Calculated properties

- S-substitutional Cl in freestanding ML 2H-MoS2: r²SCAN+rVV10 (remark: a further charge may be stable) q at E_F = E_VBM + E_g/2 1 e
- Cl_S defect in a free-standing 1T-HfS2 monolayer: r²SCAN+rVV10 q at E_F = E_VBM + E_g/2 1 e
- S_Se defect in a free-standing 1T-HfSe2 monolayer: dielectric-dependent range-separated hybrid r²SCAN q at E_F = E_VBM + E_g/2 0.00 e, sole thermodynamically stable charge 0.00 e
- Mo-substitutional Mg in freestanding ML 2H-MoTe2: r²SCAN+rVV10 q at E_F = E_VBM + E_g/2 -1 e
- adatom of W on free-standing monolayer WS2 (2H) under 2% biaxial compression: DFT-HSE06 (remark: a charge is only barely stable) q at E_F = E_VBM + E_g/2 0.00 e, upper end of the range of stable charges 1 e, lower limit of the stable charge-state range -1 e
- Rh_Pd substitutional impurity in unsupported 2D penta-PdS2: r²SCAN+rVV10 q at E_F = E_VBM + E_g/2 0.00 e
- O adsorbed on free-standing single-layer SnO: rev-vdW-DF2 q at E_F = E_VBM + E_g/2 0.00 e
- molybdenum adatom on free-standing monolayer hexagonal BN: r²SCAN+rVV10 (remark: a further charge may be stable) q at E_F = E_VBM + E_g/2 0.00 e
- C_Se adjacent to V_Se in the same Se plane, free-standing 2H-WSe2 single layer: rev-vdW-DF2 q at E_F = E_VBM + E_g/2 0.00 e
- single F atom adsorbed on free-standing puckered GeS monolayer: r²SCAN+rVV10 q at E_F = E_VBM + E_g/2 -1 e
- Cl adsorbed on free-standing single-layer InSe: r²SCAN+rVV10 q at E_F = E_VBM + E_g/2 1 e
- Ga adsorbed on free-standing single-layer GaTe: DFT-HSE06 q at E_F = E_VBM + E_g/2 1 e, upper end of the range of stable charges 1 e, lower limit of the stable charge-state range 0.00 e
- O2 on Se's site in free-standing monolayer GaSe: r²SCAN+rVV10 q at E_F = E_VBM + E_g/2 0.00 e
- Ta_Zr defect in a free-standing 1T-ZrSe2 monolayer: r²SCAN+rVV10 q at E_F = E_VBM + E_g/2 1 e
- substitutional Sn on the Si site in freestanding WSi2N4 monolayer: dielectric-dependent range-separated hybrid r²SCAN q at E_F = E_VBM + E_g/2 -1 e, upper end of the range of stable charges 0.00 e, lower limit of the stable charge-state range -2 e
- an adatom of Co on free-standing monolayer phosphorene: rev-vdW-DF2 q at E_F = E_VBM + E_g/2 0.00 e
- Se monovacancy in free-standing puckered SnSe monolayer: DFT-HSE06 q at E_F = E_VBM + E_g/2 0.00 e, upper end of the range of stable charges 2 e, lower limit of the stable charge-state range -2 e
- a vacancy of S beside a vacancy of S across the layer in free-standing monolayer SnS (puckered): DFT-HSE06 (remark: a further charge may be stable) q at E_F = E_VBM + E_g/2 0.00 e, upper end of the range of stable charges 2 e, lower limit of the stable charge-state range -2 e
- lone Cl adatom on free-standing Cairo-pentagonal monolayer PdSe2: DFT-HSE06 q at E_F = E_VBM + E_g/2 0.00 e, upper end of the range of stable charges 1 e, lower limit of the stable charge-state range -1 e
- Nb substitution at Mo paired with a neighbouring H adatom, free-standing 2D 2H-MoSe2: dielectric-dependent range-separated hybrid r²SCAN q at E_F = E_VBM + E_g/2 0.00 e, upper end of the range of stable charges 0.00 e, lower limit of the stable charge-state range -1 e
- vacancy of Pt beside a vacancy of Se in free-standing monolayer 1T-PtSe2: DFT-HSE06 q at E_F = E_VBM + E_g/2 0.00 e, upper end of the range of stable charges 1 e, lower limit of the stable charge-state range -1 e
- Mo on W's site in free-standing monolayer 2H-WTe2: DFT-HSE06 q at E_F = E_VBM + E_g/2 0.00 e, sole thermodynamically stable charge 0.00 e
- S adsorbed on free-standing single-layer TiS3: DFT-HSE06 q at E_F = E_VBM + E_g/2 0.00 e, upper end of the range of stable charges 1 e, lower limit of the stable charge-state range 0.00 e
- Cl_N substitutional defect in freestanding single-layer β-ZrNCl: r²SCAN+rVV10 q at E_F = E_VBM + E_g/2 2 e